gas-phase dissociative electron attachment e⁻ + ZrCpH2 → ZrCpH + H⁻ by PBE0-D3(BJ)//ωB97X-D3(BJ) (remark: not checked against measurements) => thermochemical reaction threshold ΔE(0 K) 2.25 eV
YNi4Si (Cmmm, #65), orientation-averaged, single crystal, fully diffuse surfaces, a < b by RPBE + a Boltzmann size-effect model (remark: not checked against measurements; its bulk resistivity comes from a calculation that missed its lab check) => ρ(295 K) of a square wire, w = h = 5 nm 41.1 micro-ohm cm, ρ(295 K) of a square wire, w = h = 10 nm 28.8 micro-ohm cm, ρ(295 K) of a square wire, w = h = 20 nm 22.6 micro-ohm cm, ρ(295 K) of a square wire, w = h = 50 nm 19.1 micro-ohm cm
amorphous AlF3, reaction Al(CH3)* + 2 F* → Al vacancy + AlF2(CH3)(g) at a top Al atom (originally bonded to 5 F), 1.39 nm² cell by ωB97M-V//r²SCAN+rVV10 (remark: not checked against measurements; one site of one small amorphous model) => ΔE_des of the etch product 4.03 eV
surface-bound cyclohexa-1,3-diene on the (111) facet of Cu, chd: 1,3-cyclohexadiene by r²SCAN+rVV10//rev-vdW-DF2 (remark: the same calculation in rev-vdW-DF2 missed its lab check) => adsorption energy (negative values indicate binding) -1.00 eV, formation energy referenced to gas-phase CH4 and H2 6.40 eV
cleavage of the Si–O bond by NH3 in water for the Si(OSiH3)F2-OSiH3 cluster model of SiO2, 3 additional explicit water molecules, 1 M etchant, associative mechanism by ωB97M-V/C-PCM//B3LYP-D4 (remark: this method missed its lab check; the change with temperature is unreliable) => log10 of the pseudo-first-order Eyring rate constant per bond in s⁻¹ at 80 °C and 1 mol/L etchant 1.9
formation of Rh(N(CH3)2)(CO)2 and SiH3CH2CHCH2 from Rh(CH2CHCH2)(CO)2 and SiH3N(CH3)2 by gas-phase ligand exchange by ωB97M-V//ωB97X-D3(BJ) (remark: not checked against measurements; the saddle lies below the separated products) => enthalpy barrier at 298 K with respect to the free reactants on the singlet potential energy surface 122.6 kJ/mol
Al2O3/Si(001), Al atom (bonded to 5 O at 1.80 to 1.96 Å; 3.9 Å into the amorphous Al2O3 from the interface) in a stack by HSE06 ΔSCF (remark: atoms' shifts narrowly missed their lab check; one small model of the interface; the frozen core made Al's shifts 12% off in test molecules) => Al 2p core-level shift with respect to the mean binding energy in the a-Al2O3 interior -0.21 eV
amorphous mixed oxide of indium, gallium and zinc in the atomic proportions 1:1:4, In atom (bonded to 6 O; to 5 O without the defect; 3.14 Å from the defect) at an O vacancy (charge +2; the missing O was bonded to 2 Ga and 1 Zn; nearest metals Zn at 2.6 Å, Ga at 3.0 Å, Zn at 3.1 Å, Ga at 3.1 Å and In at 3.1 Å) by DFT (r2SCAN) (remark: such values missed their lab check, which had only other elements; a learned potential made the glass; includes a lasting rearrangement of the glass) => QCC C_Q for In-115 261 MHz, η (EFG) 0.31
NH2/NH-terminated amorphous Si3N4 (4.3 NH2/nm², 4.3 NH/nm²), reaction [C11H19O2]* + HfCp(NMe2)3 → NMe2* + [C11H19O2]Hf(C5H5)(NMe2)2 (HfCp(NMe2)3 = (cyclopentadienyl)tris(dimethylamido)hafnium) at a full inhibitor layer of 2,2,6,6-tetramethyl-3,5-heptanedione (enol) (bound by Hthd + NH2* → C11H19O2* + NH3; 1.7 per nm²), 10 Pa gas pressure, 1.16 nm² cell by transition-state theory on rev-vdW-DF2//r²SCAN+rVV10 (remark: not checked against measurements; from a constrained structure, not a true saddle; its edge-sharing tetrahedra may be unusually reactive; one patch of a glass that a learned potential made; the slab has a lower form; with estimated vibrations) => log10 of the rate constant from the adsorbed state in s⁻¹ at 250 °C -63.0
the reaction RuO(OH)* + H* → RuO* + H2O* on Al-terminated RuAl(100) by harmonic transition-state theory on optB88-vdW//rev-vdW-DF2 (remark: the same calculation in rev-vdW-DF2 missed its lab check on barriers; a lower path, on which other bonds change too, may exist; only an estimate, as no saddle converged) => base-10 logarithm of the per-site forward rate constant in s⁻¹ at 200 °C and unit coverages 0.4, base-10 logarithm of the per-site forward rate constant in s⁻¹ at 300 °C and unit coverages 2.7, base-10 logarithm of the per-site forward rate constant in s⁻¹ at 400 °C and unit coverages 4.2
single Ir adatom at a close-packed step on Ir(100) by transition-state theory on PBEsol with r²SCAN+rVV10's prefactor (remark: the same calculation in r2SCAN+rVV10 missed its lab check on barriers) => rate constant k(25 °C) per path for descent of the step by hopping 2.4e-14 s⁻¹, rate constant k(100 °C) per path for descent of the step by hopping 4e-09 s⁻¹, rate constant k(250 °C) per path for descent of the step by hopping 0.0035 s⁻¹, rate constant k(400 °C) per path for descent of the step by hopping 7.0 s⁻¹
NO adsorbed on H-terminated Si(111), with one H on each top Si atom, coverage 0.87 per nm², reacted: its N on 2 Si, inserted into a surface bond, and in the surface 1 Si-Si bond opened by HSE06-D3//r²SCAN+rVV10 (remark: not checked against measurements; other products may be lower) => reactive adsorption energy from the gas (negative if exothermic) -0.28 eV
wurtzite GaN(0001) capacitor with short-circuited Mo(110) electrodes, 8 cation planes thick, bcc Mo strained to fit the film, abrupt single-domain model, planes counted from the interface that the polarization points away from by r²SCAN+rVV10 (remark: not checked against measurements) => local density of states at the Fermi energy in cation plane 7 0.012 per eV per cation, local density of states at the Fermi energy in cation plane 8 0.048 per eV per cation
pseudomorphic Pd/Ta(110), 2-layer film by r²SCAN+rVV10 => Φ 5.39 eV, shortest interfacial bond length to substrate Ta 2.65 Å, Bader partial charge per atom in the first layer -0.41 e, absolute Hirshfeld spin moment per atom of the top layer 0.00 Bohr magnetons, first moment of the top layer's d-projected DOS relative to E_F -1.42 eV
isolated neutral Mn–Cu diatomic system, lowest-lying state found, unrestricted orbitals by scalar-relativistic r²SCAN => N_α − N_β at R = 0.7 Å 2, N_α − N_β at R = 0.8 Å 2, N_α − N_β at R = 0.9 Å 2, N_α − N_β at R = 1 Å 2, N_α − N_β at R = 1.1 Å 2, N_α − N_β at R = 1.2 Å 4
amorphous TiO2 with 4.1 OH/nm², reaction O-H* + MoCl5 → O-MoCl4* + HCl at a full inhibitor layer of ethanol (bound by EtOH + OH* → C2H5O* + H2O; 4.1 per nm²), less one molecule per cell,, 10 Pa gas pressure, 1.46 nm² cell by transition-state theory on r²SCAN+rVV10 (remark: not checked against measurements; from a constrained structure, not a true saddle; one patch of a glass that a learned potential made; other bonds change too; the products lie above the transition state; with estimated vibrations) => log10 of the net turnover frequency in s⁻¹ at 250 °C, neglecting competing reactions 1.7, log10 of the net turnover frequency in s⁻¹ at 400 °C, neglecting competing reactions 1.1, log10 of the net turnover frequency in s⁻¹ at 550 °C, neglecting competing reactions 0.6
isolated neutral Y–Sb diatomic system, lowest state found, impact parameter b = 0, vs. E_cm by scalar-relativistic MP2 (remark: not checked against measurements; less sure, as one determinant describes the pair poorly) => minimum interatomic separation R_min in a collision at 30 eV 1.545 Å
fragmentation of adsorbed CHOH into CH and OH adspecies on Si-terminated CoSi2(111) by optB88-vdW//rev-vdW-DF2 (remark: the same calculation in rev-vdW-DF2 missed its lab check) => reaction barrier measured from the adsorbed reactant 0.43 eV
amorphous In-Ga oxide (In:Ga = 1:5), Ga atom (neighbours O at 1.82, 1.85, 1.86 and 1.89 Å; nearest metal Ga at 3.09 Å; 4.36 Å from the defect) at an O vacancy (charge +1; the missing O was bonded to 3 Ga; nearest metals Ga at 1.8 Å, Ga at 2.2 Å, Ga at 2.2 Å, Ga at 2.7 Å and Ga at 3.4 Å) by HSE06 on r²SCAN geometries (remark: not checked against measurements; a learned potential made the glass; this method's Ga and In couplings were 30 to 70% too small in two measured radicals; the isotropic part lacks core polarization; this form is never the stable one in HSE06) => isotropic hyperfine coupling a_iso of gallium-69 92.0 MHz, smallest-magnitude principal value of the ⁶⁹Ga hyperfine tensor 88.0 MHz, intermediate-magnitude principal value of the ⁶⁹Ga hyperfine tensor 89.0 MHz, largest-magnitude principal value of the ⁶⁹Ga hyperfine tensor 98.0 MHz
dangling bond on a Ga atom back-bonded to two As and one O, near the interface between Al2O3 and GaAs(001) terminated by Ga, 0.5 Å into the GaAs from interface 2, the lower cation-terminated (001) face of GaAs against Al2O3, total charge 0, reaction: Ga• + H2 → Ga-H + H by r²SCAN + transition-state theory with a kT/h prefactor (remark: one path at one site in one model; the released atom ends up bonded, not free; not checked against measurements) => log10 k_f (k_f in s⁻¹, ZPE-corrected) at 125 °C 7.0, log10 k_f (k_f in s⁻¹, ZPE-corrected) at 400 °C 9.7, log10 of the backward rate constant in s⁻¹, including ZPE correction, at 125 °C 7.8, log10 of the backward rate constant in s⁻¹, including ZPE correction, at 400 °C 10.1
the reaction Co(acac)2* + H* → Co(acac)* + Hacac* on Co(0001), Hacac: acetylacetone (enol), acac: acetylacetonate by harmonic transition-state theory on r²SCAN+rVV10//rev-vdW-DF2 (remark: the same calculation in rev-vdW-DF2 missed its lab check on barriers; its magnetic state may differ from rev-vdW-DF2's; only an estimate, as no saddle converged) => base-10 logarithm of the per-site forward rate constant in s⁻¹ at 200 °C and unit coverages -2.3, base-10 logarithm of the per-site forward rate constant in s⁻¹ at 300 °C and unit coverages 0.8, base-10 logarithm of the per-site forward rate constant in s⁻¹ at 400 °C and unit coverages 2.9, log10 k_b (s⁻¹ per site, unit coverages) at 300 °C 8.4
reaction Mo((CH3)3CN)2(N(CH3)2)2(NH2)* → Mo((CH3)3CN)2(N(CH3)2)2(NH)* + H* on Mo/N-terminated β-Mo2N(001) by rev-vdW-DF2 (remark: this method puts whole depositions too far uphill) => reaction energy with each species adsorbed separately -0.01 eV
bare W(110), reaction [CH2O]* + Hf(NEtMe)4 → NEtMe* + [CH2O]Hf(NEtMe)3* (Hf(NEtMe)4 = tetrakis(ethylmethylamido)hafnium) at a full inhibitor layer of trimethoxy(propyl)silane (bound by Si(nPr)(OMe)3 → SiC5H13O2* + CH2O* + ½ H2; 2.0 per nm²), 1.48 nm² cell by optB88-vdW//r²SCAN+rVV10 (remark: not checked against measurements; other bonds change too) => E_TS relative to the separated reactants 1.18 eV, reaction barrier from the adsorbed state 2.44 eV, energy of the adsorbed products relative to the separated reactants 0.09 eV
gas-phase ligand exchange ZnCl2 + SiH3N(CH3)2 → Zn(N(CH3)2)Cl + SiH3Cl by PW6B95-D3(BJ)//ωB97X-D3(BJ) (remark: not checked against measurements) => ΔH of reaction at 298 K 74.1 kJ/mol